Computed values

a-InGaZnO₄ model prepared by cooling at 270 K/ps, O atom (bonded to 1 In and 2 Ga; 3.29 Å from the defect) at an O vacancy (charge +2; the missing O was bonded to 1 In, 1 Ga and 1 Zn; nearest metals Zn at 1.9 Å, In at 2.2 Å, Zn at 2.5 Å, Ga at 3.1 Å and Zn at 3.4 Å) by r²SCAN (remark: not checked against measurements; a learned potential made the glass; includes a lasting rearrangement of the glass; without the cell's charged background, about 0.2 eV higher per unit of positive charge; with the core hole its sign may differ) => initial-state O 1s binding-energy shift (relative to its element's mean in the defect-free film) 0.36 eV, initial-state O 1s binding-energy shift (relative to the same atom without the defect) 0.37 eV
amorphous In2O3, O atom (bonded to 4 In; to 3 In without the defect; 3.40 Å from the defect) at an O vacancy with one H 3.8 Å away (charge -1; as H on metal; the missing O was bonded to 3 In; the metals nearest to the vacant site are In at 1.8 Å, In at 1.9 Å, In at 2.2 Å, In at 3.5 Å and In at 3.5 Å) by r²SCAN (remark: not checked against measurements; a learned potential made the glass; it may ionize in a larger cell; metals trap two of the electrons, and in HSE06 such forms are almost never as stable as charge +1; without the cell's charged background, about 0.2 eV higher per unit of positive charge; with the core hole its sign may differ) => initial-state O 1s binding-energy shift (relative to its element's mean in the defect-free film) 0.06 eV, initial-state O 1s binding-energy shift (relative to the same atom without the defect) -0.06 eV
amorphous Ga-Zn oxide (Ga:Zn = 5:1), O atom (bonded to 2 Ga and 1 Zn; 3.88 Å from the defect) at an O vacancy with one H 3.9 Å away (charge -1; as H on metal; the missing O was bonded to 2 Ga and 2 Zn; the metals nearest to the vacant site are Ga at 1.4 Å, Ga at 1.7 Å, Ga at 2.1 Å, Ga at 3.0 Å and Ga at 3.6 Å) by r²SCAN (remark: not checked against measurements; a learned potential made the glass; metals trap two of the electrons; without the cell's charged background, about 0.2 eV higher per unit of positive charge; with the core hole its sign may differ) => initial-state O 1s binding-energy shift (relative to its element's mean in the defect-free film) 0.15 eV, initial-state O 1s binding-energy shift (relative to the same atom without the defect) -0.14 eV
amorphous In-Ga-Zn-O (In:Ga:Zn = 1:2:1), O atom (bonded to 1 In and 2 Ga; 2.71 Å from the defect) at an O vacancy holding one H (charge -1; as H on metal; the missing O was bonded to 1 In and 2 Ga; nearest metals Ga at 1.7 Å, Ga at 2.1 Å, Ga at 2.5 Å, In at 3.2 Å and In at 3.4 Å) by r²SCAN (remark: not checked against measurements; a learned potential made the glass; metals trap two of the electrons, and in HSE06 such forms are almost never as stable as charge +1; includes a lasting rearrangement of the glass; without the cell's charged background, about 0.2 eV higher per unit of positive charge; with the core hole its sign may differ) => initial-state O 1s binding-energy shift (relative to its element's mean in the defect-free film) -0.38 eV, initial-state O 1s binding-energy shift (relative to the same atom without the defect) -0.08 eV